Simulation summary

an interstitial O₂ molecule in amorphous In-Ga-Zn oxide (In:Ga:Zn = 2:1:3) (mean of sites neighboring voids, εF at the CBM, chemical potential set by O₂ gas) was studied in DD-PBE0 (remark: a learned potential made the glass; not checked against measurements, and a related check on crystals missed; without dispersion), where its formation energy of the defect in the 0 charge state equals 1.66 eV, its formation energy of the defect in the -1 charge state equals 0.57 eV and its formation energy of the defect in the -2 charge state equals -0.41 eV.
arsenic replacing one silicon atom 0.5 Å beneath the C54-phase TiSi₂(131) surface terminated by silicon and titanium (axis convention a < b < c) was studied in r2SCAN+rVV10 on rescaled rev-vdW-DF2 geometries (remark: the same calculation in rev-vdW-DF2 missed its lab check on pure metals), where its ΔE_sub (As from AsH₃(g) − 3/2 H₂(g), Si to Si(s)) equals -1.07 eV and its segregation energy ΔE_seg referenced to a like site 4.6 Å beneath the surface (negative values favour this site) equals -0.35 eV.
The etch step *Mg + *OH + HCl(g) → *Mg-Cl + H2O(g) (HCl turning OH into H2O; once the site has reacted with 1 HCl) on MgO(100) (clean surface) (1.41 nm² surface cell) was studied in transition-state theory on RPBE//r2SCAN+rVV10 (remark: not checked against measurements; the products lie above the transition state), where its log10(r/s⁻¹) for barrier crossing per vacant site from the gas at 1 Torr and 250 °C equals -3.0, its log10(r/s⁻¹) for barrier crossing per vacant site from the gas at 1 Torr and 600 °C equals -0.5, its log₁₀ of the surface reaction rate constant k (s⁻¹) from the adsorbed state at 25 °C equals -2.6, its log₁₀ of the surface reaction rate constant k (s⁻¹) from the adsorbed state at 250 °C equals 4.1 and its log₁₀ of the surface reaction rate constant k (s⁻¹) from the adsorbed state at 600 °C equals 7.6.
Within r2SCAN-D4//ωB97X-D3(BJ), dissociative electron ionisation of an isolated SnOCl molecule giving neutral SnO, Cl⁺ and 2 outgoing electrons (remark: not checked against measurements) is found to have a 0 K thermochemical limit for the reaction of 15.12 eV.
Within ωB97M-V//ωB97X-D3(BJ), gaseous Fe(dmbd)(CO)2 (name: dicarbonyl(2,3-dimethylbutadiene)iron) (remark: not checked against measurements; a ground state's spin is unsure; spin-contaminated) is found to have a vertical electron affinity of 1.01 eV.
Within optB88-vdW//r2SCAN+rVV10, HfCl4 adsorbed on a full inhibitor layer of bis(dimethylamino)dimethylsilane (bound by SiMe2(NMe2)2 + H* → SiC4H12N* + C2H7N; 2.0 per nm²) on β-Si₃N₄(0001) with 6.0 × 10¹⁴ cm⁻² OH and 6.0 × 10¹⁴ cm⁻² NH (1.50 nm² supercell) (remark: not checked against measurements; the slab has a lower form) is found to have an E_ads of the molecule (negative = bound) of -0.87 eV.
A Ga atom (bonded to 4 O; 3.95 Å from the defect) at an O vacancy holding one H (charge -1; as H on metal; the missing O was bonded to 3 Ga; nearest metals In at 1.6 Å, Zn at 1.7 Å, In at 2.6 Å, Ga at 2.7 Å and Zn at 3.9 Å) in amorphous In-Ga-Zn-O (In:Ga:Zn = 1:2:1) was studied in r²SCAN (remark: such values missed their lab check; a learned potential made the glass; metals trap two of the electrons, and in HSE06 such forms are almost never as stable as charge +1), where its ⁷¹Ga QCC (C_Q) equals -8.4 MHz and its ηQ equals 0.24.
Within transition-state theory on rev-vdW-DF2//r2SCAN+rVV10, the reaction Ru(tmm)(CO)3 → C7H5O3Ru* + H* (by C-H scission; Ru(tmm)(CO)3 = tricarbonyl(trimethylenemethane)ruthenium) at a full inhibitor layer of (dimethylamino)trimethylsilane (bound by SiMe3(NMe2) → SiC5H14N* + ½ H2; 2.0 per nm²) on bare Mo(110) (1.54 nm² cell, gas at 10 Pa) (remark: not checked against measurements; from a constrained structure, not a true saddle; its electronic state is in doubt; the top may be a constrained point on the way into the layer; with estimated vibrations) is found to have a log k (base 10, k in s⁻¹) for the surface reaction from the adsorbed state at 250 °C of 6.1.
Within r2SCAN+rVV10, the band of the symmetric Si-H stretch of SiH3 bonded to Ge (mixed with the antisymmetric Si-H stretch of SiH3 bonded to Si; 2 modes per cell) at the reacting site after the step Si2H6(g) → SiH3* + SiH3* (at neighbouring atoms of two dimers in one row (bare Si and bare Ge)) on otherwise H-terminated Si(001)-2×1 (cell area 2.4 nm²) (remark: not checked against measurements; this method's intensities are noisy on Si and Ge, and weak ones by twofold or more; the product may have lower forms) is found to have an IIR per cell (E ⊥ surface) of 27 km/mol.
the dissociation of aqueous [NbO(H₃SiO₄)(OH)₂(H₂O)₂] into H⁺ and [NbO(H₃SiO₄)(OH)₃(H₂O)]⁻ (ligand, in any protonation state: silicate) was studied in LC-ωPBE-D3(BJ)/SMD//B3LYP-D4 with no outer waters and a literature proton hydration energy (remark: the same calculation in ωB97M-V/SMD missed its lab check; the method's mean absolute error on like measurements is 4.1 log units), where its pK_a at 25 °C equals 7.2.
Within r2SCAN+rVV10, the reaction Ge-H* + Ge2H6 → Ge-GeH2(GeH3)* + H2 on (2×1)-reconstructed Si₀.₅Ge₀.₅(100) with each dimer atom capped by one H (1.22 nm² supercell) (remark: not checked against measurements; one random arrangement of the alloy) is found to have a reaction energy from the separated reactants to the adsorbed products of -0.61 eV, a reaction energy from the separated reactants to the separated products of -0.56 eV and an energy required to desorb the gaseous product of 0.05 eV.
The reaction O-H* + Ta(NMe2)5 → O-Ta(NMe2)4* + HNMe2 (Ta(NMe2)5 = pentakis(dimethylamido)tantalum) at a full inhibitor layer of acetic acid (bound by AcOH + OH* → C2H3O2* + H2O; 3.4 per nm²), less one molecule per cell, on amorphous SiO2 with 4.1 OH per nm² (1.45 nm² cell, gas at 10 Pa) was studied in transition-state theory on ωB97M-V//r2SCAN+rVV10 (remark: not checked against measurements; from a constrained structure, not a true saddle; one patch of a glass that a learned potential made; the slab has a lower form; with estimated vibrations), where its Arrhenius activation energy of the reaction from the adsorbed state at 250 °C equals 0.20 eV, its log k (base 10, k in s⁻¹) for the surface reaction from the adsorbed state at 250 °C equals 10.8 and its log10 of the reactive sticking coefficient at 250 °C equals -3.1.
Be_Ga in monoclinic Ga₂O₃ (4i Wyckoff site, 4 O neighbours, mean distance 1.85 Å) was studied in DD-RSH-CAM, where its shortest Be–O separation, defect charge +3 equals 1.52 Å, its off-center distance of the Be dopant, charge state +3 equals 1.63 Å, its shortest Be–O separation, defect charge +2 equals 1.53 Å, its off-center distance of the Be dopant, charge state +2 equals 0.43 Å, its shortest Be–O separation, defect charge +1 equals 1.57 Å and its off-center distance of the Be dopant, charge state +1 equals 0.40 Å.
Pca2₁ HfO₂ with 12.5% Sc on cation sites, compensated by vacancies on 3.12% of O sites (fully relaxed at zero stress, one Hf₂₈Sc₄O₆₂ special quasirandom structure, uniform switching path that exchanges the polar and spacer layers) was studied in DFT-LDA (remark: the same calculation in r2SCAN+rVV10 missed its lab check; real films switch at far lower fields), where its intrinsic switching field from the maximum slope of the energy path, forward equals 11.3 MV/cm and its Ec (intrinsic, max. path slope, backward) equals 11.3 MV/cm.
Within DD-PBE0, a-InGaZnO (In:Ga:Zn = 3:1:1) with one O atom replaced by N (at an O site with original In–O bond lengths of 2.03, 2.06 and 2.09 Å) (remark: a learned potential made the glass; not checked against measurements, and a related check on crystals missed; one site in one model) is found to have a (1+/1-) thermodynamic transition level below the conduction band edge of 0.51 eV and a (1+/1-) thermodynamic transition level above the valence band edge of 2.39 eV.
Within r2SCAN on r2SCAN+rVV10 geometries, the reaction Si-C + HF → Si-F + H-C of one molecule with one Si-C bond in OSG (SiCOH) with a Si-CH₂-Si to Si-O-Si ratio of 1:3 (Si₃₂C₁₆O₄₈H₃₂ cell) (scissile bond of 1.87 Å chosen to give a low-energy product, attacked Si center bearing 2 O and 2 C, departing C bearing 2 H and 2 Si, angled 107°, 111° and 116° from that bond) (remark: the same calculation in r2SCAN+rVV10 missed its lab check on reaction energies; the glass is a bond-switching model) is found to have a ΔrE relative to the infinitely separated molecule and glass, negative if exoergic of -1.62 eV.
the surface reaction Ti(CH₃)Cl₂* + AlH₃Cl* → TiH(CH₃)Cl₂* + AlH₂Cl* on the Al-terminated γ-TiAl(110) surface was studied in harmonic transition-state theory on optB88-vdW//rev-vdW-DF2 (remark: the same calculation in rev-vdW-DF2 missed its lab check on barriers; a bond is so stretched that an adsorbate may be little more than its pieces; no saddle, as the path falls straight to the products), where its base-10 logarithm of the per-site forward rate constant in s⁻¹ at 200 °C and unit coverages equals 11.9, its base-10 logarithm of the per-site forward rate constant in s⁻¹ at 300 °C and unit coverages equals 12.0, its base-10 logarithm of the per-site forward rate constant in s⁻¹ at 400 °C and unit coverages equals 12.1 and its log10 of the reverse reaction rate per site in s⁻¹ at unit coverages and 300 °C equals 10.2.
Ni_Al in θ-CuAl₂ in I4/mcm, #140 was studied in RPBE (remark: not checked against measurements), where its relaxation volume equals -6.8 Å3, its slope of the defect formation energy versus biaxial strain in the (001) plane (tensile positive) equals 12 meV/% and its strain derivative of the defect formation energy under uniaxial tension along [100] equals 4 meV/%.
the half-reaction [CoF₂(H₂O)₄]⁺(aq) + e⁻ → [CoF₂(H₂O)₄](aq) was studied in LC-ωPBE-D3(BJ)/SMD//B3LYP-D4 with no outer waters and a literature proton hydration energy (remark: the same calculation in ωB97M-V/SMD missed its lab check; the method's mean absolute error on like measurements is 0.44 V), where its standard reduction potential on the SHE scale equals 1.73 V.
Within rev-vdW-DF2, substitutional Sn–Se vacancy complex, with Sn at the W site, in freestanding monolayer 2H-WSe₂ (remark: not checked against measurements) is found to have a binding energy Eb (neutral defects, positive means attraction) of 1.29 eV.
Within r2SCAN+rVV10, wurtzite-structure AlN with 16.7% of its cation sites occupied by Y ((0001) thin film, in-plane biaxial strain +3%, one Al₄₀Y₈N₄₈ quasirandom supercell, homogeneous ferroelectric switching along the path through the planar h-BN-like configuration) (remark: not checked against measurements) is found to have an energy barrier to polarisation reversal, ΔEb of 222.3 meV per formula unit and a reaction energy of polarization switching, E_final − E_initial, without dopant rearrangement of 2.2 meV per formula unit.
Within HSE06 (partly with r2SCAN force constants) + T-matrix and Boltzmann transport, the O vacancy in B4 ZnO (uncharged defects at 1E20/cm3, mean over crystal directions) (remark: the same calculation in r2SCAN missed its lab check; a lower structure may have been missed; this charge state may not be the stable one) is found to have a decrease in the lattice contribution to the thermal conductivity at 300 K of 32 % and an increase in thermal resistivity at 300 K of 8.7 m K/kW.
Within HSE06 (partly with r2SCAN force constants) + T-matrix and Boltzmann transport, Hᵢ in wurtzite GaN in P6₃mc, #186 (q = -1, defect density 1×10²⁰ cm⁻³, without phonon-carrier scattering) (remark: the same calculation in r2SCAN missed its lab check on dopants that give free carriers; the defect's scattering is probably a little low) is found to have a mean phonon-defect scattering rate at 1 THz (force-constant perturbation only) of 0.060 ns⁻¹, a mean phonon-defect scattering rate at 1.5 THz (force-constant perturbation only) of 0.31 ns⁻¹, a mean phonon-defect scattering rate at 2 THz (force-constant perturbation only) of 0.99 ns⁻¹, a mean phonon-defect scattering rate at 3 THz (force-constant perturbation only) of 7.3 ns⁻¹, a mean phonon-defect scattering rate at 4 THz (force-constant perturbation only) of 58 ns⁻¹ and a mean phonon-defect scattering rate at 6 THz (force-constant perturbation only) of 32 ns⁻¹.
Within ωB97M-V/C-PCM//B3LYP-D4, H₃O⁺-assisted hydrolysis of Si(OH)₃–OSiH₃ (a cluster mimicking SiO₂) at the Si–O bond in water (explicit solvation by 2 further H2O, 1 mol dm⁻³ etchant, by an associative mechanism) (remark: this method missed its lab check; probably too high, as the hydronium must stay beside the bond) is found to have an activation free energy at 25 °C (largest rise from the reactants or any earlier minimum) of 75.4 kJ mol⁻¹ and a log10 of the pseudo-first-order Eyring rate constant per bond in s⁻¹ at 25 °C and 1 mol/L etchant of -0.4.
Within ωB97M(2)//PBE0-D3(BJ), the gas-phase reaction BCl2(NHtBu) → BCl2(NH2) + Me2C=CH2 (remark: not checked against measurements) is found to have an enthalpy of reaction at 298 K of 67.1 kJ mol⁻¹.
Within HSE06 ΔSCF on r2SCAN geometries, an O atom (neighbours Zn at 1.96 Å (which has 4 O), Zn at 1.97 Å (4 O), Zn at 1.99 Å (3 O), Zn at 2.02 Å (5 O); 2.98 Å from the defect) at interstitial H (charge -1; as H on metal; nearest metals Zn at 1.7 Å, Zn at 1.8 Å, Zn at 2.6 Å, Zn at 3.3 Å and Zn at 3.3 Å) in amorphous gallium zinc oxide with an atomic Ga:Zn ratio of 1:5 (remark: not checked against measurements; a learned potential made the glass; usually not the lowest form at this charge; without the cell's charged background, about 0.2 eV higher per unit of positive charge) is found to have an O 1s BE shift vs. mean O BE of the defect-free film of -0.07 eV.
Within detailed balance with unit sticking on optB88-vdW//rev-vdW-DF2, CH3C(CH2)NCCH2 adsorbed on Si-terminated CoSi2(111) (remark: the same calculation in rev-vdW-DF2 missed its lab check on binding energies) is found to have a log₁₀ of the desorption rate coefficient in s⁻¹ at 200 °C of -4.4, a log₁₀ of the desorption rate coefficient in s⁻¹ at 300 °C of -0.3 and a log₁₀ of the desorption rate coefficient in s⁻¹ at 400 °C of 2.6.
Within r²SCAN, GaN (P63mc) with Ge on 2.08% of the N sites (9.2×10²⁰ cm⁻³) (periodic array of neutral dopants, at the undoped r2SCAN lattice, no spin-orbit coupling) (remark: not checked against measurements; the valence band edge is ill-defined) is found to have a theoretical mean energy of the minority-spin Ge p level in the gap (above the valence band edge) of 0.97 eV, a theoretical bottom of the minority-spin Ge p level in the gap (above the valence band edge) of 0.75 eV, a theoretical top of the minority-spin Ge p level in the gap (above the valence band edge) of 1.13 eV, a filling of the minority-spin Ge p level in the gap of 67 % and a share on Ge of the minority-spin Ge p level in the gap of 29 %.
Within ωB97M-V//PBE0-D3(BJ), the gas-phase reaction Zn(NMe2)2 + HF → ZnF(NMe2) + HNMe2 (remark: not checked against measurements) is found to have an enthalpy of reaction at 298 K of -59.6 kJ mol⁻¹, a reaction Gibbs free energy at 298 K and 1 bar of -70 kJ mol⁻¹, a reaction Gibbs free energy at 500 K and 1 bar of -79 kJ mol⁻¹ and a reaction Gibbs free energy at 700 K and 1 bar of -88 kJ mol⁻¹.
dissociative electron ionisation of an isolated SeI₃ molecule giving neutral SeI₂, I⁺ and 2 outgoing electrons was studied in CCSD(T)//ωB97X-D3(BJ) (remark: not checked against measurements), where its 0 K thermochemical limit for the reaction equals 10.47 eV.
Within r2SCAN with semicore states, a Ga atom (bonded to 4 O at 1.81 to 1.86 Å) (the lower in coupling of 2 such) in amorphous indium gallium oxide with an atomic In:Ga ratio of 1:1 (melt-quench model no. 2, without defects) (remark: such values missed their lab check; a learned potential made the glass) is found to have a ⁷¹Ga QCC (C_Q) of -14.7 MHz.
Within vdW-DF2, MoOCl₄ on an otherwise clean W(110) surface (coverage 0.88 per nm², reacted: split into MoCl2 (on W), O (on W) and 2 × Cl (on W), 1 Mo-O and 2 Mo-Cl bonds opened) (remark: the same calculation in r2SCAN+rVV10 missed its lab check) is found to have an energy change on reactive adsorption of the gas-phase molecule (negative if exothermic) of -6.13 eV.